crystal  symmetry  system  theory  thermopower at 600 K for a doping level of 1e+18 cm⁻³ [μV/K]  thermopower at 600 K for a doping level of 1e+19 cm⁻³ [μV/K]  thermopower at 600 K for a doping level of 1e+20 cm⁻³ [μV/K]  thermopower at 600 K for a doping level of 1e+21 cm⁻³ [μV/K]
MgCd3Se4  P-43m  holes  r2SCAN+SOC  643  446  255  110